First-principles data

We ran PBE0-D3(BJ)/SMD//B3LYP-D4 on the aqueous cleavage of the Sn-O bond of Sn(OH)3-OIn(OH)2(H2O) (a cluster model of an oxide of In, Ga, Zn or Sn, such as IGZO or ITO) by HF (3 further explicit waters, etchant at 1 mol/L, a path on which the metal first binds the new group) (remark: this method missed its lab check; includes the metal's uptake of water; the metal may hold too few waters; forms with a further bridge, which can be much lower, were left out) and found that its relative Gibbs energy of the pre-reactive complex (25 °C, separated reactants as zero) is -85.3 kJ mol⁻¹, its G_rel of the 1st TS (forming Sn–F bond, 25 °C, zero at separated reactants) is -47.5 kJ mol⁻¹ and its Gibbs free energy change from the separated reactants to the product complex at 25 °C is -81.5 kJ mol⁻¹.
We ran ωB97M-V/SMD//B3LYP-D4 on the aqueous cleavage of the Si-P bond of SiH2(OH)-PH2 (a cluster model of phosphorus-doped silicon) by F⁻ with NH4⁺ (associative reaction path, 1 M etchant as a preformed complex, 3 added explicit waters) (remark: this method missed its lab check) and found that its relative Gibbs energy of the pre-reactive complex (25 °C, separated reactants as zero) is 18.7 kJ mol⁻¹, its G_rel of the 1st TS (forming Si–F bond, 25 °C, zero at separated reactants) is 37.3 kJ mol⁻¹, its Gibbs free energy of the first intermediate (adduct) relative to the separated reactants at 25 °C is 29.4 kJ mol⁻¹, its ΔG of TS2 vs. separated reactants (Si–P cleavage, 25 °C) is 43.1 kJ mol⁻¹, its relative Gibbs energy ΔG of INT2 (bond cleaved, incoming group bound to the central atom, 25 °C, separated reactants as zero) is 27.3 kJ mol⁻¹ and its Gibbs free energy change from the separated reactants to the product complex at 25 °C is -51.4 kJ mol⁻¹.
We ran ωB97M-V/C-PCM//B3LYP-D4 on the aqueous cleavage of the In-P bond of In(OH)2(H2O)-PH2 (a cluster model of InP) by OH⁻ (6 further explicit waters, etchant at 1 mol/L, hydrolysis) (remark: this method missed its lab check; includes the metal's uptake of water; the metal may hold too few waters) and found that its relative Gibbs energy of the pre-reactive complex (25 °C, separated reactants as zero) is -63.5 kJ mol⁻¹, its Gibbs energy of the first transition state relative to the separated reactants, In-P breaks, 25 °C is 35.0 kJ mol⁻¹, its Int free energy relative to the separate reactants at 25 °C (bond broken, no new non-water group on the metal) is 24.2 kJ mol⁻¹, its free energy of the hydrogen-transfer transition state TS2 with respect to the isolated reactants at 25 °C is 26.4 kJ mol⁻¹ and its Gibbs free energy change from the separated reactants to the product complex at 25 °C is -25.9 kJ mol⁻¹.
We ran ωB97M-V/C-PCM//B3LYP-D4 on the aqueous Si(OH)3-OSi(OH)3 + HF reaction (Si–O cleavage, SiO2 cluster model) (1 extra explicit H2O, 1 M etchant, associative mechanism) (remark: this method missed its lab check) and found that its relative Gibbs energy of the pre-reactive complex (25 °C, separated reactants as zero) is 18.9 kJ mol⁻¹, its Gibbs free energy difference ΔG at 25 °C of transition state 1 (Si-F formation accompanied by H transfer) with respect to the sum of the isolated reactants is 72.6 kJ mol⁻¹, its Gibbs free energy of the first intermediate (adduct) relative to the separated reactants at 25 °C is 41.7 kJ mol⁻¹, its free energy of the hydrogen-transfer transition state TS2 with respect to the isolated reactants at 25 °C is 42.2 kJ mol⁻¹, its relative Gibbs energy of the adduct INT2 (25 °C, separated reactants as zero) is 23.1 kJ mol⁻¹ and its Gibbs free energy change at 25 °C from the separated reactants to the third transition state (2 H transfers) is 63.6 kJ mol⁻¹.